Calculated properties

compound; space group; system; lab value; functional; formation energy [eV/atom]
RuReO4; I4_1md, no. 109; -; -; DFT (r2SCAN); -1.39
LiYSe2; R-3m, no. 166; -; -; DFT (r2SCAN); -1.96
ordered Cs0.5K0.5Cl; R-3m, no. 166; -; -; DFT-PBE; -1.99
chalcopyrite copper aluminum selenide; I-42d, no. 122; -; -; r²SCAN+rVV10; -0.74
lithium tetrathiophosphate; R3c, no. 161; -; -; DFT (r2SCAN); -1.04
ScFeCo5P4; Amm2, no. 38; -; -; DFT (r2SCAN); -0.69
RbYHgS3; Cmcm, no. 63; -; -; r²SCAN+rVV10; -1.50
NdCu3FeTi3O12; R-3; -; -; r²SCAN+U; -2.44
monoclinic double perovskite strontium yttrium niobate; -; -; -; DFT-PBE; -3.10
MnF4; I41/a; -; MnF4 (phase not stated): formation enthalpy = -1108 kJ/mol (298 K); r²SCAN+U; -2.43
KRhO2; R-3m, no. 166; -; -; DFT (r2SCAN); -1.28
NaLaOs4P4; C2/m, no. 12; spin polarisation off; -; r²SCAN+rVV10; -0.62
LaFe3(BO3)4; R32; -; -; DFT-PBE; -2.09
Ni3PtO6; R3, no. 146; -; -; DFT (r2SCAN); -0.96
MgFeMo2O8; P1, no. 1; -; -; r²SCAN+U; -2.10
Tl2Cd2Pt3S6; R-3m, no. 166; -; -; r²SCAN+rVV10; -0.58
CsAlI4; Pnna; -; -; HSEsol; -1.14
CsInBr4; I-4, no. 82; -; -; DFT (r2SCAN); -1.41
Ba2(OH)4·3H2O; Pm, no. 6; -; -; r²SCAN+rVV10; -1.53
Na2CoIrO4; Imma, no. 74; -; -; DFT (r2SCAN); -1.36
Mn3Pd5; Cmmm, no. 65; -; -; DFT-PBE; -0.27
LaMnFeGe2; I-4m2, no. 119; -; -; DFT (r2SCAN); -0.53
Fe3P; I-4; -; formation enthalpy = -39 kcal/mol (298 K); DFT (r2SCAN); -0.26
Cs15Mn2O3; P-6, no. 174; -; -; DFT (r2SCAN); -0.53